First-principles data

At the r2SCAN+rVV10//rev-vdW-DF2 level, the reaction Ni(iPr-amd)2(g) + 2 SiH3CH3(g) → NiSi2(s) + 2 CH3CH(CH3)NCCH2(g) + 2 CH3CN(g) + 2 C2H2(g) + 9 H2(g) (iPr-amd: N,N'-diisopropylacetamidinate) (remark: this method missed its lab check, putting depositions too far uphill) shows an electronic energy change of the reaction, ΔE of 12.48 eV, a Gibbs free energy change at 200 °C for gaseous reactants and products each at 1 bar of 2.60 eV, a Gibbs free energy change at 300 °C for gaseous reactants and products each at 1 bar of 0.92 eV and a Gibbs free energy change at 400 °C for gaseous reactants and products each at 1 bar of -0.78 eV.
According to rev-vdW-DF2, the reaction W((CH3)3CN)2(N(CH3)2)2(g) + 2/3 Si3H8(g) → WSi2(s) + 2 CH3C(CH2)CH3(g) + 2 CH3NCH2(g) + 5/3 H2(g) + 2 NH3(g) (remark: this method missed its lab check, putting depositions too far uphill) has an electronic energy change of the reaction, ΔE of 1.24 eV, a Gibbs free energy change at 200 °C for gaseous reactants and products each at 1 bar of -3.03 eV, a Gibbs free energy change at 300 °C for gaseous reactants and products each at 1 bar of -3.86 eV and a Gibbs free energy change at 400 °C for gaseous reactants and products each at 1 bar of -4.69 eV.